Computed values

DFT-PBEsol gives ordered Rb2Al0.5In2.5 [No. 107] (remark: doubtful: the cell and its end members may not have kept one structure) an alloy formation enthalpy from the I4/mmm parent compounds Rb2In3 and Rb2Al3 of 25.87 meV atom⁻¹.